DFT results

DFT-r2SCAN predicts that C on O's site next to N on O's site in alpha-Al2O3 (R-3c) (charge -1, atom: N with 3 Al at 1.83 to 1.91 Å and 1 C at 1.85 Å, part of the defect) has a ground-state partial charge on nitrogen from Bader analysis of -1.89 e.

r2SCAN+rVV10 predicts that a C atom (bonded to 2 H and 2 C) of intact adsorbed EtCOOH on clean RuAl(110) slab (coverage 1.00 per nm²) has a shortest C-H bond distance of 1.09 Å, a d_max(C–H) of 1.10 Å, a smallest bonded C–C distance of 1.51 Å, a longest C-C bond distance of 1.52 Å and a perpendicular height above the outermost heavy atom of the adsorbate-free substrate of 3.3 Å.

LC-ωPBE-D3(BJ)/SMD//B3LYP-D4 gives the cleavage of the Ge–Si bond by aqueous OH⁻ in the GeHF2-SiH3 cluster model of SiGe (3 further explicit waters, etchant at 1 mol/L, associative path) (remark: this method missed its lab check; in ωB97M-V/SMD it lies below a neighboring minimum, so is no barrier from that side) a ΔG‡ for H transfer via TS3 measured from the separated reactants at 25 °C of 89.8 kJ mol⁻¹.

DFT-r2SCAN gives an In atom (with a share of the trapped electrons; neighbours O at 2.07, 2.17 and 2.19 Å; nearest metal Ga at 2.66 Å; 1.62 Å from the defect) at an O vacancy (charge 0; the missing O was bonded to 1 In, 1 Ga and 1 Zn; nearest metals In at 1.6 Å, Ga at 1.7 Å, Zn at 2.2 Å, Zn at 3.0 Å and Ga at 3.6 Å) in a-InGaZnO4 (remark: a learned potential made the glass) a s-electron gain inside the atomic sphere vs. the same atom with no defect of 0.12.

r2SCAN-D4//PBE0-D3(BJ) gives gaseous NiCp2 a triplet → BS singlet spin-state energy ΔE of 33.7 kJ mol⁻¹.

RPBE at r2SCAN's lattice predicts that the Ge–C complex (Ge_Si–C_i) in diamond cubic Si (Fd-3m) (charge -1, Cs symmetry, local vibrational mode: the highest of 2) has a harmonic vibrational frequency (64-site supercell, single k-point) of 1002 cm⁻¹.

optB88-vdW//rev-vdW-DF2 predicts that the reaction Rh(acac)(cod)* → Rh(cyclo[CH2CH2CHCHCH2CHCHCH])(acac)* + H* on Rh(111) (acac: acetylacetonate, cod: 1,5-cyclooctadiene) (remark: this method puts whole depositions too far uphill) has an energy of reaction with all species adsorbed separately of -0.13 eV.

ωB97M-V/C-PCM//B3LYP-D4 predicts that attack by HF2⁻(aq) on the SiON model cluster Si(OSiH3)2(NH2)-OSiH3 with rupture of the Si–O bond (3 further explicit waters, etchant at 1 mol/L, associative path) (remark: this method missed its lab check; in ωB97M-V/SMD it lies below a neighboring minimum, so is no barrier from that side) has a ΔG of TS1 for Si-F bond formation at 25 °C with respect to the separate reactants of 55.5 kJ mol⁻¹.

rev-vdW-DF2 predicts that cyclo[CH(SiH3)CHCHCHCH] adsorbed on Si-terminated MnP-type RhSi(011) (axes b < a < c) (remark: this method missed its lab check on binding energies; a pose with a barely broken bond is lower; some starts fell apart, so it may be short-lived) has a harmonic Gibbs free energy of adsorption at 10 Pa and 200 °C of -0.35 eV, a harmonic Gibbs free energy of adsorption at 10 Pa and 300 °C of -0.03 eV and a harmonic Gibbs free energy of adsorption at 10 Pa and 400 °C of 0.28 eV.

DFT-r2SCAN gives an O atom (neighbours Zn at 1.91 Å (which has 3 O), Zn at 2.01 Å (4 O), Zn at 2.05 Å (4 O), Zn at 2.08 Å (4 O); 3.82 Å from the defect) at an O vacancy holding one H (charge 0; as H on metal; the missing O was bonded to 5 Zn; nearest metals Zn at 2.0 Å, Zn at 2.2 Å, Zn at 2.2 Å, Zn at 2.4 Å and Zn at 2.4 Å) in amorphous Ga-Zn oxide (Ga:Zn = 1:5) (remark: not checked against measurements; a learned potential made the glass; it may ionize in a larger cell; this form is never the stable one in HSE06) a ¹⁷O Fermi contact term of -48.1 MHz, a ¹⁷O hyperfine principal value (smallest in magnitude) of -37.8 MHz, an intermediate-magnitude principal value of the ¹⁷O hyperfine tensor of -38.1 MHz and a ¹⁷O hyperfine principal value (largest in magnitude) of -68.4 MHz.

transition-state theory on rev-vdW-DF2//r2SCAN+rVV10 predicts that the reaction C2H3O2* + H2O → AcOH + OH* at a full inhibitor layer of acetic acid (bound by AcOH + OH* → C2H3O2* + H2O; 4.5 per nm²) on hydroxylated (-111) surface of monoclinic ZrO2, with 4.5 bridging OH groups per nm² (1.33 nm² cell, gas at 10 Pa) (remark: r2SCAN+rVV10 missed its lab check on layers' densities and losses) has an Arrhenius activation energy for product desorption into the gas phase at 250 °C of 0.77 eV and a log10 of the rate coefficient for desorption of the gaseous product in s⁻¹ at 250 °C of 11.2.

LAK + defect scattering theory predicts that a substitutional S impurity at the Si site in Mo1 Si2 (I4/mmm) (remark: not checked against measurements; only the initial slope, as a whole at.% may add far less; may not be converged with the cell's size) has an isotropic average of the dilute-limit defect resistivity per at.% of 84.6 μΩ cm per at.%.

DFT-PBEsol predicts that tetragonal-phase MoSi2(110) / TiN(111) (N-terminated) coincidence interface containing interstitial H (one solute atom per 0.71 nm², matched at 4:9 surface cells, rotated by 0.1°, TiN strained by 0.9% and 0.6%) (remark: the same calculation in r2SCAN missed its lab check; an idealized interface, with no sites tried inside the TiN; the fracture surfaces are metastable) has a Rice-Wang strengthening energy per solute atom (positive = strengthening, negative = embrittling), solute remaining on the TiN surface of -1.19 eV.

r2SCAN on r2SCAN+rVV10 geometries gives the reaction Si-N + HBr → Si-Br + H-N of one molecule with one Si-N bond in hydrogenated amorphous silicon carbonitride (SiCN:H) with 39% H (modelled as Si36N22C28H54) (mean over 3 typical bonds) (remark: barely checked against measurements; the glass is a bond-switching model; probably about 0.2 eV too low, to judge by coupled cluster on molecules; many such bonds gave no path; at some sites the molecule is no longer intact at the start) an activation energy relative to the molecule's lowest-energy state next to the bond of 0.80 eV.

ωB97M-V//ωB97X-D3(BJ) gives gaseous Hf(CH2SiMe3)Cl3 (name: trichloro(trimethylsilylmethyl)hafnium) (remark: not checked against measurements) a VIE of 9.80 eV, an adiabatic ionization energy (AIE) including structural rearrangement of the cation of 9.00 eV, an electron affinity at the fixed neutral geometry of 0.24 eV, an AEA of 0.84 eV and an anion VDE of 1.93 eV.

PBEsol (partly with r2SCAN force constants) + T-matrix and Boltzmann transport predicts that a substitutional Cl impurity at the N site in wurtzite GaN (charge +2, no free-carrier scattering, 1e20 defects/cm³, averaged over directions) (remark: the same calculation in r2SCAN missed its lab check on dopants that give free carriers; the defect's scattering is probably a little low) has a lattice thermal conductivity at 300 K with a boundary scattering length of 20 nm of 14.9 W m-1 K-1, a lattice thermal conductivity at 300 K with a boundary scattering length of 100 nm of 31.4 W m-1 K-1 and a lattice thermal conductivity at 300 K with a boundary scattering length of 1000 nm of 60.7 W m-1 K-1.